Computed values

r2SCAN gives a (310) slab of InO8P2Sc (#119) (terminated by O (out of InPO2) over O, O, ScP and O, from the bulk band edges) a CBM depth below vacuum of 3.7 eV.
HSE06 predicts that a (001) slab of Cl5NSi2 (#14) (terminated by Cl over Cl, Cl, Si and N, from the bulk band edges) has a CBM depth below vacuum of 1.8 eV.
HSE06 predicts that a (110) slab of AsGa2Sb (#122) (terminated by Ga over SbAs, from the bulk band edges) has a CBM depth below vacuum of 3.9 eV.
HSE06 gives a (100) slab of Be4SeTe3 (#115) (terminated by Be2Te2 over Be2TeSe, from the bulk band edges) a CBM depth below vacuum of 3.2 eV.
r2SCAN predicts that a (110) slab of LaO4Sr (#8) (terminated by Sr over O, from the bulk band edges) has a CBM depth below vacuum of 2.8 eV.
r2SCAN gives the (10-11) surface of B6As (R-3m) (ending in As over B, from the bulk band edges) a CBM depth below vacuum of 3.9 eV.
r2SCAN predicts that the (10-11) surface of rhombohedral YOF (R-3m) (ending in F over Y, from the bulk band edges) has a CBM depth below vacuum of 2.0 eV.
r²SCAN+U gives a (10-1) slab of iron pyroborate (Fe2B2O5) (#2) (terminated by O over Fe, B and O, from the bulk band edges) a CBM depth below vacuum of 2.0 eV.
HSE06 predicts that a (103) slab of Ba2In2O6Sr (#139) (terminated by Ba over O, from the bulk band edges) has a CBM depth below vacuum of 1.6 eV.
HSE06 predicts that the (100) surface of Zr6O11 (Pmm2) (ending in Zr2O4 (out of Zr3O6) over Zr3O5, from the bulk band edges) has a CBM depth below vacuum of 2.0 eV.
HSE06 gives a (110) slab of β-silicon carbide (terminated by SiC over SiC, from the bulk band edges) a CBM depth below vacuum of 4.3 eV. As measured, SiC (cubic, F-43m) has an electron affinity of 4 eV (300 K, electron photoemission).
HSE06 predicts that the (20-1) surface of Bi6ZnO8(SO4)2 (C2) (ending in Bi over Bi and O, from the bulk band edges) has a CBM depth below vacuum of 0.8 eV.
r2SCAN predicts that a (101) slab of MgP4Si2Zn (#82) (terminated by a half-occupied layer of P over Mg, from the bulk band edges) has a CBM depth below vacuum of 3.4 eV.
HSE06 gives a (001) slab of HfO8SrV2 (#12) (terminated by a half-occupied layer of Sr over O, from the bulk band edges) a CBM depth below vacuum of 1.8 eV.
HSE06 predicts that the (110) surface of Sr2MnSi2O7 (P-421m) (ending in Sr over 2 O, from the bulk band edges) has a CBM depth below vacuum of 0.5 eV.
HSE06 gives the (110) surface of LaMgB3O7 (Cmme) (ending in half a plane of BO over O, from the bulk band edges) a CBM depth below vacuum of 2.8 eV.
HSE06 predicts that a (001) slab of BeSe2Zn (#115) (terminated by a half-occupied layer of Be over Se, from the bulk band edges) has a CBM depth below vacuum of 2.5 eV.
HSE06 gives a (100) slab of C2H3CuN4S (#14) (terminated by H (out of CH) over C (out of CH) and 2 H, from the bulk band edges) a CBM depth below vacuum of 0.7 eV.
r²SCAN+U predicts that a (011) slab of hübnerite (manganese(II) tungstate) (terminated by O over Mn, from the bulk band edges) has a CBM depth below vacuum of 2.9 eV.
r²SCAN+rVV10 predicts that a (331) slab of cesium hexachloroiridate (Cs2IrCl6) (#225) (terminated by 2 Cl over CsCl, from the bulk band edges) has a CBM depth below vacuum of 6.0 eV.
r2SCAN predicts that a (010) slab of Bi4O11Ta2 (#2) (terminated by BiO over O, from the bulk band edges) has a CBM depth below vacuum of 2.4 eV.
HSE06 gives a (001) slab of C2H5KN3O3PS2 (#2) (terminated by H over HS, from the bulk band edges) a CBM depth below vacuum of 1.5 eV.
r²SCAN+U gives the (001) surface of Mn(SeO3)2 (P21/c) (ending in O over Se, from the bulk band edges) a CBM depth below vacuum of 6.3 eV.
r2SCAN gives a (10-10) slab of jeremejevite Al6B5F3O15 (terminated by a half-occupied layer of F over 2 O, from the bulk band edges) a CBM depth below vacuum of 1.9 eV.